Computed values

## a free-standing (201) film of 12 cation layers cut from antipolar orthorhombic (Pbca) HfO2, indexed on a 10.0 × 5.2 × 5.0 Å cell, bare
PBEsol on r²SCAN+rVV10 geometries results
remark: not checked against measurements
surface energy (mean of both faces): 1.61 J/m2
energy relative to the bulk monoclinic (P21/c) phase: 351.2 meV per cation
energy of the crystal that it was cut from relative to the bulk monoclinic (P21/c) phase: 42.3 meV per cation
magnitude of the difference between its faces' vacuum levels: 0.00 eV

## unsupported 4-cation-layer Hf0.5Zr0.5O2 (001) slab cleaved from the monoclinic P21/c phase, alternating Hf/Zr layers, coverage of 2 H2O per 27 Å² surface cell on each side
r²SCAN on r²SCAN+rVV10 geometries results
remark: the same calculation in r2SCAN+rVV10 missed its lab check
surface energy (mean of both faces, relative to the crystal and free H2O at 0 K): -0.09 J/m2
energy change from the bare film (per H2O taken up, negative if favorable): -1.439 eV

## a free-standing (001) film of 6 cation layers cut from polar orthorhombic (Pca21) ZrO2, polar axis c, with 1 × (NH2⁻ added on the positive face and H⁺ added on the negative face) per 27 Å² cell
LDA on r²SCAN+rVV10 geometries results
remark: not checked against measurements
surface energy (mean of both faces, relative to the crystal and free NH3 at 0 K): 1.42 J/m2
energy relative to the bulk monoclinic (P21/c) phase and free NH3 at 0 K: 435.4 meV per cation
energy of the crystal that it was cut from relative to the bulk monoclinic (P21/c) phase: 40.1 meV per cation

## unsupported (010) thin film of brookite-phase TiO2 with 4 cation layers, 9.2 x 5.4 x 5.1 Å reference cell for hkl, uncovered surfaces
LDA on r²SCAN+rVV10 geometries results
remark: not checked against measurements
surface energy (mean of both faces): 1.18 J/m2
magnitude of the difference between its faces' vacuum levels: 0.00 eV